Calculated properties

1. alpha-quartz SiO2, native oxygen interstitial neighboring silicon-site hafnium, charge -1, spin 1/2, about C1 symmetry, nucleus: O with 1 Si at 1.68 Å and 1 Hf at 2.05 Å, part of the defect, 2.05 Å from the atom with the most spin: PBEsol on HSE06 geometries isotropic ¹⁷O hyperfine constant A_iso -13.5 MHz, A_dip(¹⁷O) (A∥ = A_iso + 2A_dip) -71.6 MHz, quadrupolar coupling constant χ of oxygen-17 -4.83 MHz, net spin within the atom's Voronoi cell 0.438 electrons
2. baddeleyite-type HfO2, hafnium-site magnesium, charge -1, spin 1/2, about C1 symmetry, nucleus: O with 3 Hf at 2.03 to 2.16 Å, 2.82 Å from the atom with the most spin: HSE06 (remark: this charge is never the stable one) isotropic ¹⁷O hyperfine constant A_iso -6.41 MHz, A_dip(¹⁷O) (A∥ = A_iso + 2A_dip) -6.51 MHz, quadrupolar coupling constant χ of oxygen-17 -1.04 MHz, asymmetry parameter η 0.57, net spin within the atom's Voronoi cell 0.036 electrons, PAW-sphere s spin population of the atom 0.001 electrons